Calculated properties

SevenNet-0 (machine-learned potential) run on SrLa in No. 187 finished: elastic stiffness c44 = 2.89 GPa, Poisson's ratio (Voigt–Reuss–Hill average) = 0.377, longitudinal wave velocity of the polycrystalline aggregate = 2.422 km s⁻¹, polycrystalline transverse sound velocity = 1.076 km s⁻¹, elastic Debye temperature θ_D = 101.9 K
SevenNet-0 (machine-learned potential) run on ScAlO3 in No. 161 finished: elastic stiffness c44 = 95.65 GPa, Poisson's ratio (Voigt–Reuss–Hill average) = 0.281, longitudinal wave velocity of the polycrystalline aggregate = 8.850 km s⁻¹, polycrystalline transverse sound velocity = 4.885 km s⁻¹, elastic Debye temperature θ_D = 750.8 K; vs experimental value: ScAlO3 (perovskite, Pnma): longitudinal speed of sound 10.08 km/s (isotropic aggregate value), transverse speed of sound 5.72 km/s (isotropic aggregate value)
SevenNet-l3i5 (machine-learned potential) run on ScZr4AlN2 in No. 187 finished: elastic stiffness c44 = 49.47 GPa, highest phonon frequency at q = 0 for the cell used in the calculation = 440.6 cm⁻¹
MACE-MPA-0 (machine-learned potential) run on MgCdSnGeO6 in No. 146 finished: elastic stiffness c44 = 79.10 GPa, highest phonon frequency at q = 0 for the cell used in the calculation = 674.8 cm⁻¹, alloy formation enthalpy from the R3 parent compounds Mg2SnGeO6 and Cd2SnGeO6 = 11.11 meV atom⁻¹, Poisson's ratio (Voigt–Reuss–Hill average) = 0.289, longitudinal wave velocity of the polycrystalline aggregate = 6.702 km s⁻¹, polycrystalline transverse sound velocity = 3.653 km s⁻¹